When ordered W0.5Mo0.5GeSi [Amm2, no. 38] is calculated with r2SCAN meta-GGA, the volume is 14 Å³/atom.

When In3Al2Sb5 [I-4m2] is calculated with r2SCAN meta-GGA, the volume is 33 Å³/atom.

We ran HSE06 hybrid DFT on ordered Cd0.6Hg0.4S [Imm2, no. 44] and found that its volume is 26 Å³/atom.

We ran rigid-ion Morse (force field) on ordered MgSi0.5Ge0.5O3 [C2/m, no. 12] and found that its volume is 9 Å³/atom.

When Rb2MgI4 [I4/mmm, no. 139] is calculated with PET-OMAD-S (machine-learned potential), the volume is 42 Å³/atom.

We ran r2SCAN meta-GGA on CoAu5In2 [Pm, no. 6] (remark: doubtful) and found that its volume is 18 Å³/atom.

When Li2SOH2 [Pmn2_1, no. 31] is calculated with HSE06 hybrid DFT, the volume is 11 Å³/atom.

When antifluorite Mg2Ge [Fm-3m, no. 225] is calculated with PET-OMat-S (machine-learned potential), the volume is 22 Å³/atom.

When Ta8Co [I4/mmm, no. 139] is calculated with EAM (force field), the volume is 17 Å³/atom.

We ran r2SCAN meta-GGA on ordered ZnSnSi0.5Ge0.5O5 [C2, no. 5] and found that its volume is 13 Å³/atom.

When HfZrMoS6 [P312] is calculated with SCAN+rVV10, the volume is 20 Å³/atom.

When MoZnInF6 [P312, no. 149] is calculated with r2SCAN meta-GGA, the volume is 17 Å³/atom.